Computed values

At the r2SCAN level, ZnMg2O3 in #164 shows a modulus of rigidity (G) of 104 GPa and a Young modulus of 261 GPa. At the r2SCAN+U level, PtFeNaO4 in #10 shows a modulus of rigidity (G) of 46 GPa and a Young modulus of 117 GPa.